Calculated properties

| compound | space group | system | method | result | measured |
|---|---|---|---|---|---|
| As4Se3S3 | - | sheet, +2% uniaxial strain along a shortest lattice vector | PBEsol | lattice parameter a 4.224 Å; unit-cell edge length b 11.64 Å; avg. NN distance r_NN 2.315 Å; thickness d from the bottommost to the topmost atom 2.798 Å; distance from selenium to the closest atom in its first coordination shell 2.391 Å; d_max from Se to its first coordination shell 2.454 Å | - |
| Sr₂ZnSn₃O₉ | P4/mmm, #123 | external pressure of 4.5 GPa | r2SCAN | lattice parameter a 4.007 Å; lattice parameter c 11.99 Å; density 6.387 g/cm3; avg. NN distance r_NN 2.159 Å; average nearest-neighbor distance at the 12-coordinate Zn site 2.801 Å | - |
| ordered Mg₀.₅Zn₀.₅O | Pm, #6 | +2% isotropic strain within the (010) plane | PBEsol | lattice parameter a 5.746 Å; unit-cell edge length b 3.203 Å; lattice parameter c 10.51 Å; density 4.177 g/cm3; avg. NN distance r_NN 1.982 Å; distance from zinc to the closest atom in its first coordination shell 1.981 Å | - |
| KLaRu₂O₆ | P4/mmm, #123 | -2.4% [001] uniaxial strain | PBE | lattice parameter a 4.043 Å; lattice parameter c 7.547 Å; density 6.410 g/cm3; avg. NN distance r_NN 2.110 Å; distance from oxygen to the closest atom in its first coordination shell 1.848 Å; d_max from O to its first coordination shell 2.039 Å | - |
| hexagonal zinc sulfide | - | +2.4% isotropic strain within the (0001) plane | PBE | lattice parameter a 3.939 Å; lattice parameter c 6.224 Å; density 3.870 g/cm3; avg. NN distance r_NN 2.369 Å; distance from zinc to the closest atom in its first coordination shell 2.369 Å; d_max from Zn to its first coordination shell 2.392 Å | unstrained ZnS (wurtzite 2H, P63mc): density = 4.084 g/cm³ (X-ray density); unstrained ZnS (wurtzite, P63mc): a = 3.811, c = 6.234 Å (from (10-10) surface unit mesh, LEED intensity analysis) |
| rhombohedral aluminum carbide | R3̄m, #166 | +1.5% isotropic strain within the (0001) plane | PBE | lattice parameter a 3.404 Å; lattice parameter c 25.01 Å; density 2.857 g/cm3; avg. NN distance r_NN 1.985 Å; distance from carbon to the closest atom in its first coordination shell 1.927 Å; d_max from C to its first coordination shell 2.204 Å | unstrained Al4C3 (hexagonal, R-3m): density = 2.99 g/cm³; unstrained Al4C3 (rhombohedral, R-3m): a = 3.325, c = 24.94 Å |
| GeSiN₂O | P2₁, #4 | -2% isotropic strain within the (100) plane | PBE | lattice parameter a 5.448 Å; unit-cell edge length b 4.926 Å; lattice parameter c 5.320 Å; density 3.754 g/cm3; avg. NN distance r_NN 1.701 Å; distance from oxygen to the closest atom in its first coordination shell 1.639 Å | - |
| HfZrSi2O8 | I-4m2 | at 10 GPa | PBEsol | lattice parameter a 6.484 Å; lattice parameter c 5.904 Å; density 6.073 g/cm3; avg. NN distance r_NN 1.689 Å; distance from hafnium to the closest atom in its first coordination shell 2.071 Å; d_max from Hf to its first coordination shell 2.229 Å | - |
| Cs₂AgBiIBr₅ | I4mm, #107 | external pressure of 6 GPa | PBEsol | lattice parameter a 7.536 Å; lattice parameter c 10.96 Å; density 5.919 g/cm3; avg. NN distance r_NN 2.855 Å; distance from bromine to the closest atom in its first coordination shell 2.568 Å; d_max from Br to its first coordination shell 2.749 Å | - |
| ordered CdS₀.₅Se₀.₅ | R3m, #160 | +0.5% isotropic strain within the (0001) plane | PBEsol | lattice parameter a 4.233 Å; lattice parameter c 20.58 Å; density 5.238 g/cm3; avg. NN distance r_NN 2.557 Å; distance from sulfur to the closest atom in its first coordination shell 2.526 Å; d_max from S to its first coordination shell 2.559 Å | - |
| Fe₅Co₆Pt₂Ni | P4mm, #99 | +1.5% [110] uniaxial strain | PBEsol | lattice parameter a 2.829 Å; lattice parameter c 20.21 Å; density 11.11 g/cm3; avg. NN distance r_NN 2.416 Å; distance from cobalt to the closest atom in its first coordination shell 2.367 Å; d_max from Co to its first coordination shell 2.829 Å | - |
| TaTi5C4Si2 | P-3m1 | - | LDA | lattice parameter a 3.038 Å; lattice parameter c 17.54 Å; density 6.212 g/cm3; avg. NN distance r_NN 2.186 Å; distance from tantalum to the closest atom in its first coordination shell 2.195 Å; d_max from Ta to its first coordination shell 2.195 Å | - |